DFT results

Formula  Symmetry  System  Theory  Remark  Result  experiment
hexagonal VHf6Sb2  P-62m  -  r²SCAN  -  lattice constant a 7.670 Å; lattice constant c 3.713 Å; density 11.99 g/cm³; mean distance to the nearest neighbour 2.828 Å; shortest distance from V to its first shell of neighbours 2.626 Å; longest distance from V to its first shell of neighbours 2.626 Å  -
trigonal PtVS3Se  P3m1  ↑↓↑↓ spin stacking of (0001) planes  r2SCAN+D3(BJ)  -  lattice constant a 3.455 Å; lattice constant c 11.12 Å; density 6.083 g/cm³; mean distance to the nearest neighbour 2.397 Å  -
cubic silane  I-43m  at p = 1 GPa  HSE06+D3  -  lattice constant a 4.885 Å; density 0.915 g/cm³; mean distance to the nearest neighbour 1.478 Å; mean distance from the Si site to its 4 nearest neighbours 1.478 Å  -
tetragonal Ni9Co2Fe  P4/mmm  at p = 4 GPa  r²SCAN  -  lattice constant a 3.459 Å; lattice constant c 10.55 Å; density 9.239 g/cm³; mean distance to the nearest neighbour 2.446 Å  -
Co3Pt2PdNi2  Pmmm  +1.2% uniaxial strain along [001]  r²SCAN  -  lattice constant a 3.626 Å; lattice constant b 3.683 Å; lattice constant c 7.603 Å; density 12.93 g/cm³; mean distance to the nearest neighbour 2.570 Å; shortest distance from Pt to its first shell of neighbours 2.565 Å  -
monoclinic disodium cyanamide  C2/m  biaxial ε∥ = -1%, (001) plane  HSE  -  lattice constant a 4.968 Å; lattice constant b 4.938 Å; lattice constant c 5.681 Å; density 2.204 g/cm³; mean distance to the nearest neighbour 1.704 Å; shortest distance from N to its first shell of neighbours 1.231 Å  -
rhombohedral NbSeSH  R3m  under uniaxial strain of -3% in the [11-20] direction  HSE06+D3  -  lattice constant a 3.339 Å; lattice constant c 19.43 Å; density 5.551 g/cm³; mean distance to the nearest neighbour 2.203 Å; shortest distance from S to its first shell of neighbours 2.476 Å; longest distance from S to its first shell of neighbours 2.580 Å  -
Ti7Bi  I4/mmm  -3% biaxial strain in the (110) plane  r²SCAN  -  lattice constant a 4.052 Å; lattice constant c 16.95 Å; density 6.497 g/cm³; mean distance to the nearest neighbour 2.796 Å; shortest distance from Bi to its first shell of neighbours 2.796 Å; longest distance from Bi to its first shell of neighbours 3.025 Å  -
cubic InNb15  Pm-3m  -  r²SCAN  -  lattice constant a 6.628 Å; density 8.604 g/cm³; mean distance to the nearest neighbour 2.833 Å  -
beta-oxygen  -  -  r2SCAN+D3(BJ)  doubtful  lattice constant a 5.227 Å; lattice constant c 4.132 Å; mean distance to the nearest neighbour 1.222 Å  a = 3.307, c = 11.256 Å (β)
monoclinic Sr2GeO2Te2  C2/m  -  HSE  -  lattice constant a 11.92 Å; lattice constant b 4.098 Å; lattice constant c 7.738 Å; density 5.478 g/cm³; mean distance to the nearest neighbour 2.315 Å; β of the conventional cell 120.9 °  -
Pd2AuBi4  R-3m  at 1 GPa  r²SCAN  -  lattice constant a 4.586 Å; lattice constant c 28.63 Å; density 11.90 g/cm³; mean distance to the nearest neighbour 2.843 Å; shortest distance from Pd to its first shell of neighbours 2.779 Å; longest distance from Pd to its first shell of neighbours 3.025 Å  -
rhombohedral SnCd2Pb2Se5  R-3m  0% unlike-species pairs, R-3m ordering  r²SCAN  -  lattice constant a 4.219 Å; lattice constant c 51.34 Å; density 7.258 g/cm³; mean distance to the nearest neighbour 2.944 Å  -
triclinic C14H18Br2At2N2  P-1  at p = 4.5 GPa  r²SCAN  -  lattice constant a 6.821 Å; lattice constant b 7.778 Å; lattice constant c 8.669 Å; density 3.448 g/cm³; mean distance to the nearest neighbour 1.280 Å; shortest distance from C to its first shell of neighbours 1.076 Å  -
monoclinic B6As5Sb  Cm  biaxial ε∥ = -2%, (001) plane  HSE  -  lattice constant a 17.46 Å; lattice constant b 3.359 Å; lattice constant c 5.973 Å; density 5.615 g/cm³; mean distance to the nearest neighbour 2.050 Å; shortest distance from As to its first shell of neighbours 2.008 Å  -
CH4  I-43m  at 1.5 GPa  HSE06+D3  doubtful: two programs disagree under rVV10  lattice constant a 4.241 Å; change in volume -18.79 %  -
orthorhombic C2HCl5  Pnma  at p = 2 GPa  HSE06+D3  -  lattice constant a 10.23 Å; lattice constant b 10.16 Å; lattice constant c 5.881 Å; density 2.198 g/cm³; mean distance to the nearest neighbour 1.558 Å; shortest distance from C to its first shell of neighbours 1.089 Å  -
monoclinic Zn2MgCl6  C2/m  biaxial ε∥ = -1.5%, (001) plane  r2SCAN+rVV10  -  lattice constant a 15.29 Å; lattice constant b 3.511 Å; lattice constant c 7.232 Å; density 3.228 g/cm³; mean distance to the nearest neighbour 2.454 Å; shortest distance from Zn to its first shell of neighbours 2.446 Å  -
tetragonal MgCaSb  I4/mmm  under uniaxial strain of -2% in the [001] direction  r²SCAN  -  lattice constant a 4.475 Å; lattice constant c 15.81 Å; density 3.904 g/cm³; mean distance to the nearest neighbour 3.098 Å; shortest distance from Sb to its first shell of neighbours 3.062 Å; longest distance from Sb to its first shell of neighbours 3.213 Å  -
orthorhombic NiPtCoSi3  Pmm2  -  r²SCAN  -  lattice constant a 3.728 Å; lattice constant b 3.792 Å; lattice constant c 5.729 Å; density 8.139 g/cm³; mean distance to the nearest neighbour 2.320 Å; shortest distance from Si to its first shell of neighbours 2.241 Å  -
tetragonal Y4SiSe3  I4/mmm  -  GGA-PBEsol  -  lattice constant a 5.704 Å; lattice constant c 11.47 Å; density 5.521 g/cm³; mean distance to the nearest neighbour 2.826 Å  -
Th4N2Bi2SO  C222  +1.5% biaxial strain in the (100) plane  HSE  -  lattice constant a 5.880 Å; lattice constant b 13.42 Å; lattice constant c 6.021 Å; density 9.943 g/cm³; mean distance to the nearest neighbour 2.626 Å; shortest distance from N to its first shell of neighbours 2.465 Å  -
triclinic C12H10P2Te2  P1  at p = 6 GPa  rVV10  -  lattice constant a 3.892 Å; lattice constant b 8.975 Å; lattice constant c 9.112 Å; density 2.886 g/cm³; mean distance to the nearest neighbour 1.301 Å; shortest distance from Te to its first shell of neighbours 2.128 Å  -
CsRbLi2Te2  P4mm  -  GGA-PBEsol  -  lattice constant a 4.940 Å; lattice constant c 8.068 Å; density 4.111 g/cm³; mean distance to the nearest neighbour 3.130 Å  -